Computed values

crystal, theory, remark, shortest adatom–Ru bond length at the global-minimum site [Å], "Δz from the clean surface's topmost atom, at the most stable binding site [Å]", net Bader charge at the lowest-energy adsorption site [e], "adatom local spin magnetic moment, magnitude, by Hirshfeld analysis at the energetically most favourable site [Bohr magnetons]"
single Ta adatom on H/Ru(0001) (θ_H = 1 ML in fcc hollows), r²SCAN+rVV10, "the adatom is metastable, as it's lower once it enters or rearranges the surface", 2.37, 0.86, 1.04, 0.00
a single Cu adatom on two layers of pseudomorphic Ru on Cu(111), DFT-PBEsol, "the adatom is partly embedded, or the surface buckles under it; probably depends on the cell's size; the added element's arrangement is assumed", 2.50, 1.89, 0.09, 0.00